Within DFT (r2SCAN), CrB-type ThPt is found to have an E_f of -1.31 eV/atom. BaSrPt (space group F4̄3m) was studied in DFT-PBE, where its E_f equals -0.62 eV/atom. GaSbO₄ (space group I4₁md) was studied in DFT (r2SCAN), where its E_f equals -1.80 eV/atom. Fe₂TlAs₂ (space group Cmcm) was studied in DFT (r2SCAN), where its E_f equals -0.09 eV/atom. Within DFT (r2SCAN), LiTm₂AsS₂ (space group P3̄m1) is found to have an E_f of -2.00 eV/atom. Within r2SCAN+rVV10, LiMgVO4 (space group Cmcm) is found to have an E_f of -2.77 eV/atom. Cs₂Pt₃Tl₅ (space group P6/mmm) was studied in DFT (r2SCAN), where its E_f equals -0.24 eV/atom. Within DFT (r2SCAN), Sr₃LaRhO₆ (space group R3̄c) is found to have an E_f of -2.73 eV/atom. Ba2TeI3 (space group P-1) was studied in r2SCAN+rVV10, where its E_f equals -1.91 eV/atom. Within DFT (r2SCAN), LiAlO2 (space group R-3m) is found to have an E_f of -2.96 eV/atom. As measured, LiAlO2 (phase not stated) has a formation enthalpy of -1188.7 kJ/mol (298 K). Within r2SCAN+rVV10, rhombohedral CsGeI₃ is found to have an E_f of -0.93 eV/atom. SrAlH₄Cl (space group P3m1) was studied in DFT (r2SCAN), where its E_f equals -0.82 eV/atom.